Formula	Symmetry	System	Theory	Remark	Result
intermetallic YCu3Al2	#65	neutral copper monovacancy (VCu) (8-fold site), periodic cell with 36 atoms	HISS	-	density of electronic states g(E) within roughly 0.4 eV on either side of the Fermi level 0.317 states/eV per atom
calcium gold germanide Ca2AuGe2	#12	titanium at the calcium position (TiCa) (11-fold site), 1 out of 12	r2SCAN+SOC	-	density of electronic states g(E) within roughly 0.4 eV on either side of the Fermi level 0.296 states/eV per atom
intermetallic WMo7	#123	neutral molybdenum monovacancy (VMo) (site 1 of 4), periodic cell with 32 atoms	mBEEF	doubtful	density of electronic states g(E) within roughly 0.4 eV on either side of the Fermi level 0.584 states/eV per atom
Ge4Si5C3	#156	-	DFT-PBEsol	-	density of electronic states g(E) within roughly 0.4 eV on either side of the Fermi level 0.201 states/eV per atom
Ga3NPAs	#8	-	mBEEF	-	density of electronic states g(E) within roughly 0.4 eV on either side of the Fermi level 0.023 states/eV per atom
intermetallic Mg14InSn	#123	neutral magnesium monovacancy (VMg) (site 3 of 5), periodic cell with 32 atoms	AM05	-	density of electronic states g(E) within roughly 0.4 eV on either side of the Fermi level 0.416 states/eV per atom
copper germanide Cu7Ge	#225	neutral germanium monovacancy (VGe), periodic cell with 32 atoms	OFR2	-	density of electronic states g(E) within roughly 0.4 eV on either side of the Fermi level 0.324 states/eV per atom
Hf8C3N2	#12	neutral hafnium monovacancy (VHf) (next to 3 C and 1 N), periodic cell with 26 atoms	DFT-r2SCAN	-	density of electronic states g(E) within roughly 0.4 eV on either side of the Fermi level 0.369 states/eV per atom
intermetallic TaZn3	#187	-	rMS-RPBEl	-	density of electronic states g(E) within roughly 0.4 eV on either side of the Fermi level 0.509 states/eV per atom
intermetallic Ru2CoNiAl4	#123	neutral cobalt monovacancy (VCo), periodic cell with 32 atoms	OFR2	doubtful: the average over energy may be far from the value at the Fermi level itself, and can even change the other way	density of electronic states g(E) within roughly 0.4 eV on either side of the Fermi level 0.330 states/eV per atom
intermetallic Mo3Cu4Al4	#8	neutral copper monovacancy (VCu) (site 1 of 4), periodic cell with 33 atoms	DFT-PBEsol	-	density of electronic states g(E) within roughly 0.4 eV on either side of the Fermi level 0.568 states/eV per atom
intermetallic Hf3Co2Zn3	#157	neutral cobalt monovacancy (VCo), periodic cell with 24 atoms	TM	-	density of electronic states g(E) within roughly 0.4 eV on either side of the Fermi level 0.658 states/eV per atom
calcium cobalt nickel oxide Ca2CoNiO2	#121	-	DFT-HSE06	-	density of electronic states g(E) within roughly 0.4 eV on either side of the Fermi level 0.076 states/eV per atom; DOS spin polarization near EF -87.52 %; largest local spin magnetic moment μ_spin 1.207 μ_B
intermetallic ZrNi4Ag	#216	copper at the silver position (CuAg), 1 out of 4	optB88-vdW	-	density of electronic states g(E) within roughly 0.4 eV on either side of the Fermi level 0.746 states/eV per atom
barium iridium platinum germanide Ba2IrPt3Ge4	#115	strontium at the barium position (SrBa), 1 out of 8	r2SCAN+SOC	-	density of electronic states g(E) within roughly 0.4 eV on either side of the Fermi level 0.523 states/eV per atom
SnGe11	Pm	P substituting for Ge (site 1 of 11), 1 in 44	r2SCAN+SOC	doubtful	density of electronic states g(E) within roughly 0.4 eV on either side of the Fermi level 0.104 states/eV per atom